Simulation summary

pair of neutral Cl and Hg atoms in vacuum, lowest-lying state found, unrestricted orbitals by scalar-relativistic r2SCAN => expectation value of S² (0.7 Å apart) 0.75, expectation value of S² (0.8 Å apart) 0.75, expectation value of S² (0.9 Å apart) 0.75, expectation value of S² (1 Å apart) 0.76, expectation value of S² (1.1 Å apart) 0.76, expectation value of S² (1.2 Å apart) 0.76
NO(ads) on a-InGaZnO4, OH site density 6.9 /nm², adsorbed as the whole molecule, 0.86 per square nanometre by HSE06-D3//r2SCAN+rVV10 (remark: not checked against measurements; one small patch, and a learned potential made the glass; the surface is metastable, as it has a lower form) => adsorption energy (negative if bound) -0.25 eV
CHOH adsorbed on Mo(110) with an Cl precoverage of 8.9 nm⁻², cell cross-section 1.12 nm^2 by RPBE//rev-vdW-DF2 (remark: the same calculation in rev-vdW-DF2 missed its lab check on clean surfaces; an adsorbed state may be short-lived) => change in adsorption energy from the clean surface (positive if weaker) 1.59 eV
rock salt Al0.75Sc0.25N with In on 16.7% of the cation sites, stress-free, one quasi-random Al28Sc12In8N48 cell by HSE06 on r2SCAN+rVV10 geometries (remark: this method missed its lab check) => calculated band gap (counting any defect levels) 3.18 eV